DFT results

Formula  Space group  Functional  Result
K3Pr2PmSe6  C2/m, no. 12  r2SCAN+rVV10  splitting of the top two valence bands 0.00 eV
BaZnTeO5  C2/c, no. 15  DFT-r2SCAN  electron density-of-states effective mass 0.36 m₀; conduction band effective density of states N_c at 300 K 5.4e+18 cm⁻³; energy of the next conduction band above the lowest one 2.79 eV; hole effective mass m_h* 3.3 m₀; hole DOS effective mass 4.3 m₀; valence-band effective DOS at 300 K 2.3e+20 cm⁻³
YAgAl2  Cmcm  DFT-r2SCAN  unscreened Drude plasma energy 3.71 eV; minimum Drude plasma frequency over polarization directions 3.45 eV; energy of the lowest-lying plasmon 13.94 eV; α_s (opaque sample) 44 %; luminous transmittance T_lum for a 10 nm thin film 19 %; hyperbolic bandwidth 0.00 eV
Au3ZrTe4  P-43m  r2SCAN+rVV10  Au 5d partial density of states at the Fermi level per eV per Au atom 0.27; Zr 4d partial density of states at the Fermi level per eV per Zr atom 0.62; Te 5s partial density of states at the Fermi level per eV per Te atom 0.005; Te 5p partial density of states at the Fermi level per eV per Te atom 0.57
Mg2Rh3Te  P-3m1, no. 164  DFT-r2SCAN  volume per atom 15.6 Å³/atom
Ca6In2NS  Fm-3m  r2SCAN+rVV10  minimum calcium–nitrogen bond distance d_min 2.40 Å; minimum calcium–sulfur bond distance d_min 2.72 Å; minimum calcium–indium bond distance d_min 3.62 Å
CaPd4Ga2Al  R-3m, no. 166  DFT-r2SCAN  interband part of Im ε(ω) at a photon energy of 3 eV 5.5; interband part of Im ε(ω) at a photon energy of 5 eV 5.5
Nb3Ru3Ge2Si  P31m  DFT-r2SCAN  mean Bader basin volume V_Bader of Nb 13.9 Å³; mean Bader basin volume V_Bader of Ru 16.9 Å³; mean Bader basin volume V_Bader of Ge 16.3 Å³; mean Bader basin volume V_Bader of Si 11.5 Å³
Ta5Ga2Sb  Fmmm  DFT-r2SCAN  V_zz at the Sb nucleus 12.7 ×10²¹ V/m²; EFG asymmetry parameter η at the Sb site 0.44; Sb NQCC (absolute value) 167 MHz; highest pure quadrupole resonance frequency of antimony 48.5 MHz
La2Pt5Ge  Cm, no. 8  DFT-r2SCAN  4s orbital population per Ge atom (occupied states) 1.4; band center ε_4s − E_F of occupied Ge states -9.81 eV; 4p orbital population per Ge atom (occupied states) 2.8; band center ε_4p − E_F of occupied Ge states -4.16 eV
SrMgN  Cmcm, no. 63  r2SCAN+rVV10  plasma energy ħω_p 3.06 eV; Fermi-surface rms average of v_F 5.27 ×10⁵ m/s; ρ_0 × λ 28.4 ×10⁻¹⁶ Ω m²; ω_p,min 0.82 eV; plasma frequency along the direction where it is highest 3.98 eV; ρλ product along the best axis 17.4 ×10⁻¹⁶ Ω m²
Cr4Rh5Ir4  I4/m  DFT-r2SCAN  minimum chromium–rhodium bond distance d_min 2.63 Å; minimum chromium–iridium bond distance d_min 2.66 Å